Computed values

| Compound | Symmetry | Theory | Result |
|---|---|---|---|
| LiCaAs | Pnma | r²SCAN+rVV10 | mass per unit volume 3.34 g/cm3; energy above the convex hull of competing phases -85 meV atom⁻¹; cohesive energy 3.54 eV/atom |
| cubic Co$_3$Ge | Fm-3m | r²SCAN | mass per unit volume 9.18 g/cm3; cohesive energy 4.53 eV/atom; electronic DOS g(E$_F$) 0.736 per eV per atom |
| Pd3Tl | Pm-3m | r²SCAN | mass per unit volume 13.12 g/cm3; energy above the convex hull of competing phases 35 meV atom⁻¹; cohesive energy 3.81 eV/atom; electronic DOS g(E$_F$) 0.86 per eV per atom |
| monoclinic KAsSeS | Pm | rev-vdW-DF2 | mass per unit volume 3.14 g/cm3; energy above the convex hull of competing phases 32 meV atom⁻¹ |